formula  symmetry  system  theory  remark  computed band gap [eV]  lab value
LiAlO2  I41/amd  (110) surface, 9.6 Å film  GW (G₀W₀@r2SCAN)  doubtful  6.6  -
RbScHgBr6  P312, No. 149  (11-20) surface, 14.1 Å film  HSE  -  3.6  -
Fe2Al  P-3m1  (0001) surface, 10.2 Å film  HSE  -  0.0  -
TiSiO4  Cmmm  -  HSE  -  2.7  -
Ba3Ti2MnO9  P-3m1, No. 164  -  DD-r2SCANH  -  2.9  -
BaMg2O3  Immm, No. 71  (100) surface, 7.1 Å film  HSE  -  3.9  -
Cu3Au-type ZrPt3  -  (111) surface, 4.6 Å film  HSE12  -  0.0  -
Ti5Ge  Cmmm  (100) surface, 3.9 Å film  HISS  -  0.0  -
TlI3  Pnma, No. 62  (001) surface, 4.8 Å film  HSE  -  2.8  -
NbSiC2  Pmn2_1, No. 31  (100) surface, 4.8 Å film  r2SCAN+D3(BJ)-ATM  -  0.0  -
Ru2BiO6  P-31m  -  GGA-PBEsol  -  0.0  -
VCoAs  Pnma, No. 62  (001) surface, 3.4 Å film  r²SCAN  -  0.0  -
YPd6Bi  P4/mmm  -  GGA-PBEsol  -  0.0  -
ZnTe  R-3m  sheet, 1 layer  HISS  -  2.2  bulk ZnTe (F-43m): band gap = 2.26 eV (bulk)
NbV2Ga2  C2/m, No. 12  (001) surface, 14.5 Å film  HSE03  -  0.0  -
Au7Zn2Ga2  Imm2, No. 44  (010) surface, 12.4 Å film  HISS  -  0.0  -